First-principles data

[r2SCAN+rVV10] monoclinic LuInBr6 (C2): volume = 31.8 Å3/atom
[r²SCAN] Pu2Pt2Sn (P4/mbm): volume = 22.7 Å3/atom
[r2SCAN+U] Na2CaNpBr8 (P2/m): volume = 33.5 Å3/atom
[r²SCAN] tetragonal SrScPt2Al (I-4m2): volume = 21.4 Å3/atom
[r²SCAN] Ta10W (C2/m): volume = 17.8 Å3/atom
[r²SCAN] rhombohedral ScMg8Pd6 (R-3): volume = 18.9 Å3/atom
[r²SCAN] monoclinic YAgZn (C2/m): volume = 20.8 Å3/atom
[r2SCAN+U+rVV10] CuOsBr6 (C2/m): volume = 26.9 Å3/atom
[r²SCAN] LaHfCu10 (Pmmm): volume = 14.5 Å3/atom
[r2SCAN+rVV10] AgIn5Se4S4 (P-42m): volume = 26.8 Å3/atom
[r2SCAN+rVV10] monoclinic Rb3NpSe4 (P2/c): volume = 34.6 Å3/atom
[r²SCAN] orthorhombic Ba2Ni2Cu (Immm): volume = 23.6 Å3/atom